First-principles data

Compound; Symmetry; System; Functional; Result
C; Fd-3m; interstitial Mo; r2SCAN; "minimum Mo–C interatomic distance in charge state +1 1.83 Å; minimum Mo–C interatomic distance in charge state 0 1.75 Å; minimum Mo–C interatomic distance in charge state -1 1.75 Å"
3C-SiC; F-43m; Mo on Si's site; HSE06; "minimum Mo–C interatomic distance in charge state +2 1.94 Å; Mo displacement from the ideal lattice site, charge state +2 0.01 Å; minimum Mo–C interatomic distance in charge state +1 1.98 Å; Mo displacement from the ideal lattice site, charge state +1 0.00 Å; minimum Mo–C interatomic distance in charge state 0 2.01 Å; Mo displacement from the ideal lattice site, charge state 0 0.01 Å"